DFT results

Crystal	Case	Method	Remark	Result
non-crystalline In-Zn oxide of metal composition In:Zn = 1:3	O atom (neighbours Zn at 1.98 Å (which has 3 O), Zn at 2.06 Å (4 O), In at 2.16 Å (5 O), Zn at 2.21 Å (4 O); 1.69 Å from the defect) at an O vacancy (charge +1; the missing O was bonded to 1 In and 3 Zn; nearest metals Zn at 1.6 Å, In at 2.1 Å, Zn at 2.1 Å, Zn at 2.5 Å and Zn at 3.1 Å)	HSE06 on r2SCAN geometries	a learned potential made the glass; it may ionize in a larger cell; this form is never the stable one in HSE06	spin-up minus spin-down s-electron count in the atomic PAW sphere 0.009 electrons; l = 1 projected spin population in the atom's PAW augmentation sphere 0.047 electrons
amorphous In-Zn oxide (In:Zn = 2:1)	O atom (neighbours Zn at 1.96 Å (which has 4 O), In at 2.08 Å (5 O), In at 2.11 Å (5 O); 2.92 Å from the defect) at an O vacancy (charge +1; the missing O was bonded to 3 In; nearest metals In at 1.5 Å, In at 1.9 Å, In at 3.4 Å, Zn at 3.5 Å and In at 3.5 Å)	LAK on r2SCAN geometries	a learned potential made the glass; it may ionize in a larger cell; this form is never the stable one in HSE06	spin-up minus spin-down s-electron count in the atomic PAW sphere 0.003 electrons; l = 1 projected spin population in the atom's PAW augmentation sphere 0.037 electrons
a-InGaZnO₄ (cooling rate 270 K/ps)	Ga atom (neighbours O at 1.84, 1.86, 1.87 and 1.88 Å; nearest metal Zn at 2.97 Å; 4.47 Å from the defect) at an O vacancy (charge +1; the missing O was bonded to 1 Ga and 2 Zn; nearest metals Ga at 1.6 Å, Zn at 2.0 Å, Zn at 2.4 Å, Ga at 2.7 Å and Ga at 2.7 Å)	LAK on r2SCAN geometries	a learned potential made the glass; this form is never the stable one in HSE06	spin-up minus spin-down s-electron count in the atomic PAW sphere 0.004 electrons; l = 1 projected spin population in the atom's PAW augmentation sphere 0.004 electrons; d-orbital spin population in the atom's PAW sphere 0.001 electrons
amorphous In-Ga-Zn oxide (In:Ga:Zn = 2:2:1)	O atom (neighbours Ga at 1.88 Å (which has 4 O), Ga at 1.90 Å (5 O), Zn at 2.03 Å (5 O); H at 2.10 Å; 2.1 Å from the defect) at interstitial H (charge 0; as H on metal; nearest metals Zn at 1.7 Å, Ga at 1.9 Å, In at 2.9 Å, Ga at 3.1 Å and In at 3.1 Å)	r2SCAN meta-GGA	a learned potential made the glass; the structure isn't a minimum in HSE06; this form is never the stable one in HSE06	spin-up minus spin-down s-electron count in the atomic PAW sphere 0.006 electrons; l = 1 projected spin population in the atom's PAW augmentation sphere 0.138 electrons